Simulation summary

At the DFT (r2SCAN) level, Mg2WMoN4 (P-6m2, hexagonal) shows a mean Mg Bader volume of 4.4 Å3, a mean W Bader volume of 10.8 Å3, a mean Mo Bader volume of 10.6 Å3 and a mean N Bader volume of 11.8 Å3.

According to hybrid DFT (HSE06), MgCoAs2O7 (P21/c) has a calculated band gap E_g of 4.01 eV.

At the DFT (r2SCAN) level, Ca2Zn4InAl3 (P-4m2, tetragonal) shows an imaginary part of the interband dielectric function at 3 eV of 21 and an imaginary part of the interband dielectric function at 5 eV of 4.7.

According to DFT (r2SCAN), Ba2Gd2Si4O13 (C2/c, monoclinic) has a V_zz(Ba) of 11.1 ×10²¹ V/m², an EFG asymmetry parameter η at the Ba site of 0.57, a magnitude of C_Q(Ba) of 63.1 MHz, a highest Ba NQR frequency of 33.2 MHz, a V_zz(Gd) of 9.08 ×10²¹ V/m² and an EFG asymmetry parameter η at the Gd site of 0.80.

At the DFT (r2SCAN) level, Ti5SnSi2 (I4/mcm, tetragonal) shows a smallest silicon–silicon separation d_min of 2.46 Å, a first-neighbor distance r(Ti–Si) of 2.58 Å and a first-neighbor distance r(Ti–Sn) of 2.81 Å.

At the r²SCAN+rVV10 level, Y2MgSb4 (P-4m2, tetragonal) shows a first-neighbor distance r(Mg–Sb) of 2.84 Å, a smallest antimony–antimony separation d_min of 2.97 Å and a first-neighbor distance r(Y–Sb) of 3.18 Å.

At the r²SCAN+rVV10 shifted to the HSE06 gap level, C18H20Li2O12 (P-1, triclinic) shows a calculated onset energy in excess of the band gap E_g of 0.25 eV, an optical absorption edge at 10 μm⁻¹ (direct transitions only) of 3.70 eV, an absorption coefficient at 589 nm from direct transitions of 0.00 per μm and an ideal solar cell efficiency for a 0.5 μm thick absorber with direct absorption only of 7.3 %.

According to r²SCAN+rVV10, C7H7IO2 (P2_1, monoclinic) has an average partial charge on carbon by Bader partitioning of 0.27 e, an average partial charge on hydrogen by Bader partitioning of 0.05 e, an average partial charge on oxygen by Bader partitioning of -1.19 e and an average partial charge on iodine by Bader partitioning of 0.18 e.